Calculations on lithium zirconium nitride in P-3m1 (under uniaxial strain of +3% in the [11-20] direction) with GGA-PBEsol yield a static dielectric constant of 39.8.
When unstrained ZrO2 (tetragonal, P42/nmc) is measured, the static permittivity is 26 (ceramic, 298 K, at 100 kHz). With GGA-PBEsol, we obtain for zirconium(IV) oxide in P42/nmc (under uniaxial strain of -1.5% in the [110] direction) a static dielectric constant of 44.7.
Experiment gives unstrained PbTiO3 (tetragonal perovskite, P4mm) a static permittivity of 200 (298 K). Calculations on tetragonal perovskite lead(II) titanate (under uniaxial strain of +3% in the [110] direction) with GGA-PBEsol (remark: doubtful) yield a static dielectric constant of 320.9.
Calculations on YGaAlN3 in P3m1 with GGA-PBE yield a static dielectric constant of 147.5.
With GGA-PBEsol, we obtain for GaAl2N3 in P3m1 (-1% biaxial strain in the (11-20) plane) a static dielectric constant of 8.9.
Calculations on KH in Fm-3m with GGA-PBEsol yield a static dielectric constant of 7.6.
With GGA-PBEsol, we obtain for GaAl5N6 in R3 a static dielectric constant of 8.9.
Calculations on rock-salt ytterbium(II) selenide in Fm-3m ((001) biaxial strain, ε_∥ = +3%, ε_⊥ = 0) with GGA-PBEsol yield a static dielectric constant of 13.5.
Calculations on Janus SnSSe with PBE+D3(BJ) (remark: doubtful) yield a static dielectric constant of 18.3.
Calculations on CaFCl in P63/mmc with r²SCAN yield a static dielectric constant of 17.8.
Measurements on BaTiO3 (R3m) find a static permittivity of 500 (trigonal, 173 to 203 K, approximate, below 1e8 Hz). Calculations on rhombohedral BaTiO3 in R3m with r²SCAN yield a static dielectric constant of 39.0.
As measured, MgSO4 (phase not stated) has a static permittivity of 8.2 (293 K, at 500 kHz). Calculations on alpha-anhydrous magnesium sulfate with GGA-PBEsol yield a static dielectric constant of 5.7.